Simulation summary

compound; symmetry; system; method; remark; result
(110) facet of CoSi2, Co/Si-terminated, with adsorbed CH2CHCH2; -; slab area 1.21 × 10⁻¹⁴ cm² per cell; rev-vdW-DF2; lies above a mixture of thinner and denser layers in rev-vdW-DF2; "φ (coverage 4.1 nm⁻²) 3.75 eV; average QTAIM (Bader) charge per adsorbate at 4.1 nm⁻² -0.82 e; φ (coverage 5.8 nm⁻²) 4.03 eV; average QTAIM (Bader) charge per adsorbate at 5.8 nm⁻² -0.74 e"
zinc telluride; -; Ta(i); DD-RSH-CAM; -; "shortest Ta–Zn bond length, q = +2 2.85 Å; shortest Ta–Zn bond length, q = +1 2.67 Å; shortest Ta–Zn bond length, q = 0 2.65 Å; shortest Ta–Zn bond length, q = -1 2.67 Å"
Hf(NH2)_ads → Hf_ads + NH2_ads on Hf/N-terminated HfN(100); -; -; harmonic transition-state theory on RPBE//rev-vdW-DF2; the program warned about an electronic state; "base-10 logarithm of the forward reaction rate constant in s⁻¹ at 200 °C 0.2; base-10 logarithm of the forward reaction rate constant in s⁻¹ at 300 °C 2.4; base-10 logarithm of the forward reaction rate constant in s⁻¹ at 400 °C 4.0; log10 of the site-normalized backward rate constant in s⁻¹ at unit coverages, 300 °C 11.7"
K on Ta's site in amorphous Ta2N; -; mean over sites; r2SCAN; a learned potential made the glass; "Bader partial charge of potassium 0.58 e; K Bader volume 13.4 Å³; magnetic moment on K 0.0 Bohr magnetons; NN distance around K 2.45 Å"
O3 on unpassivated C54-TiSi2(001); -; coverage 0.64 per nm², reacted: split into 3 × O (on Si and Ti), 2 O-O bonds opened; rev-vdW-DF2; "may include a relaxation of the slab itself; the thin slab distorts; the surface is metastable, as it has a lower form"; shortest O-Ti bond length between adsorbate and surface 1.87 Å
gaseous Rh(O)H2⁻; -; singlet, anion of: dihydridooxorhodium; ωB97X-D3(BJ); -; "distance between the rhodium and oxygen atoms 1.721 Å; Rh–H distance (center to ligand) 1.570 Å; angle H-Rh-H 89 °; H–Rh–O valence angle 118 °"
(001)-oriented CuCl2 surface; -; reaction Cu(CH3)* + Cl* + CH4(g) → Cu(CH3)2* + HCl(g) at a top Cu atom (originally bonded to 4 Cl), periodic surface cell, 1.67 nm² in area; RPBE//r²SCAN+rVV10; "not checked against measurements; a lower magnetic state may exist; a state may be metastable; an electron also moves, which the equation doesn't show; its electronic state is in doubt"; ΔE_rxn for the ligand-uptake step 1.23 eV
AlI3 adsorbate on Cu(111); -; -; detailed balance with unit sticking on r²SCAN+rVV10//rev-vdW-DF2; the same calculation in rev-vdW-DF2 missed its lab check on binding energies; "log10 k_des (s⁻¹) at 200 °C -13.3; log10 k_des (s⁻¹) at 300 °C -8.1; log10 k_des (s⁻¹) at 400 °C -4.5"
gas-phase dissociation PMe2(iPr)⁺ → PMe(iPr) + CH3⁺; -; -; ωB97M-V//ωB97X-D3(BJ); not checked against measurements; ΔE of dissociation at 0 K 5.28 eV
elementary step SiClF3* → SiClF2* + F* on the Si-terminated (011) surface of MnP-type RhSi (axes b < a < c); -; -; harmonic transition-state theory on RPBE//rev-vdW-DF2; -; "log10 of the site-normalized backward rate constant in s⁻¹ at unit coverages, 300 °C -3.6; log10 of the probability of reaction per surface impingement from the gas at 300 °C -14.5"
Pt2Si; I4/mmm; off-center C on Si's site; RPBE; not checked against measurements; "relative formation energy of C (most stable site = 0) under extreme Pt-rich conditions, at which a native defect forms at no energy cost 0.00 eV; relative formation energy of C (most stable site = 0) under extreme Si-rich conditions, at which a native defect forms at no energy cost 2.71 eV; ΔE_f relative to the most stable C site (midpoint chemical potentials) 0.63 eV"
β-Si3N4(0001) with NH2 and NH coverages of 6.0 and 6.0 nm⁻²; -; "band of the rock of CH3 bonded to Si (mixed with the antisymmetric Si-C stretch of CH3 bonded to Si; the 3rd highest in wavenumber of 3 such; one mode per cell) at the reacting site after the step N-H* + SiMe2(NMe2)2 → N-SiMe2(NMe2)* + HNMe2, computational cell 1.5 nm² in area"; rev-vdW-DF2; "such values missed their lab check in r2SCAN+rVV10; the product may have lower forms"; ν̃_harm 660 1/cm